{"compound": "ordered GeTe₀.₅S₀.₅", "space_group": "P4/mmm, #123", "method": "DFT-PBEsol", "volume [Å^3/atom]": 22.6}